DFT results

We ran r2SCAN on Au on Zn's site in Zn4SeS3 (P-43m) (an ordered alloy) (remark: this charge state isn't settled) and found that its net atomic charge of Au from Bader analysis, defect charge state +1 is 0.31 e. When Au in an interstitial position in ordered Hf0.5Zr0.5O2 (P21) (chemically ordered alloy) is calculated with r2SCAN, the net atomic charge of Au from Bader analysis, defect charge state +4 is 1.21 e, the net atomic charge of Au from Bader analysis, defect charge state +3 is 1.02 e, the net atomic charge of Au from Bader analysis, defect charge state +1 is 0.36 e and the net atomic charge of Au from Bader analysis, defect charge state -1 is -0.50 e. When interstitial Au in Al4Sb3As (P-43m) (an ordered alloy) is calculated with r2SCAN+rVV10 (remark: this charge state isn't settled), the net atomic charge of Au from Bader analysis, defect charge state +1 is -0.93 e and the net atomic charge of Au from Bader analysis, defect charge state -1 is -1.38 e.